First-principles data

1. amorphous In-Ga-Zn oxide (In:Ga:Zn = 2:1:3), O atom (neighbours Zn at 1.94 Å (which has 4 O), Zn at 1.97 Å (4 O), In at 2.08 Å (5 O), Zn at 2.47 Å (5 O); 3.86 Å from the defect) at an O vacancy (charge +2; the missing O was bonded to 1 In and 3 Zn; nearest metals Zn at 1.9 Å, Zn at 2.1 Å, In at 2.5 Å, Zn at 2.6 Å and Zn at 3.1 Å): r2SCAN ΔSCF (remark: not checked against measurements; a learned potential made the glass; without the cell's charged background, about 0.2 eV higher per unit of positive charge) O 1s XPS binding energy shift vs. the mean over O atoms in the defect-free film -0.58 eV
2. a-HfO₂/1L-WSe₂ heterostructure, O atom (bonded to 4 Hf at 2.05 to 2.76 Å; 4.0 Å from the defect's centre; 3.9 Å into the amorphous HfO2 from the other interface) at interstitial H (charge -1; 6.6 Å into the amorphous HfO2 from the interface) in a stack: PBEsol ΔSCF on HSE06+D3(BJ) geometries (remark: atoms' shifts narrowly missed their lab check; one small model of the interface; includes a wider rearrangement of the stack) ΔEB(O 1s) relative to the same atom in the defect-free system -0.08 eV, initial-state contribution to the O 1s core-level shift relative to the same atom without the defect -0.10 eV, final-state (screening) contribution to the O 1s binding energy shift relative to the same atom in the defect-free structure 0.02 eV
3. A-type La₂O₃, Sc incorporated on the La sublattice (Sc_La), charge 0, atom: O with 1 Sc at 2.02 Å and 3 La at 2.38 Å, 2.0 Å from the defect: HSE06 ΔSCF on r2SCAN geometries (remark: such values missed their lab check) O 1s binding energy shift with respect to the corresponding site in the pristine bulk 0.45 eV, O 1s binding energy minus its site-averaged value in the defect-free lattice 0.58 eV
4. monoclinic HfO2 [P21/c], La on Hf's site next to S on O's site, charge +1, on the O site with 3 Hf at 2.04 to 2.14 Å, atom: O with 2 Hf at 1.98 to 2.12 Å and 1 La at 2.24 Å, 2.2 Å from the defect: PBEsol ΔSCF on r2SCAN geometries (remark: such values missed their lab check) O 1s binding energy shift with respect to the corresponding site in the pristine bulk -0.20 eV, O 1s binding energy minus its site-averaged value in the defect-free lattice -0.43 eV